Calculated properties

formula  case  method  remark  result
Si(111) with a full layer of H, one on each top Si atom  etch step (*Si)2SiCl2 + HCl(g) → (*Si)SiCl3 + *SiH (HCl breaking the Si-Si back bond; once the site has reacted with 1 HCl), 1.15 nm² supercell  ωB97M-V//r2SCAN+rVV10  r2SCAN+rVV10 missed its lab check on barriers  reaction barrier with respect to the adsorbed reactant 2.01 eV; saddle-point energy relative to the separated reactants 1.81 eV; barrier height for the reverse reaction 2.35 eV
dried a-SiO2 with strained, exposed Si sites and 1.4 free OH/nm²  reaction SiH3Me → SiH2Me* + H* (opening one of the surface's Si-O bonds; SiH3Me = methylsilane), surface cell area 1.45 nm²  ωB97M-V//r2SCAN+rVV10  r2SCAN+rVV10 missed its lab check on barriers; one patch of a glass that a learned potential made; the slab has a lower form  energy barrier with respect to the adsorbed state 0.34 eV; ΔE‡ relative to the separated reactants -0.12 eV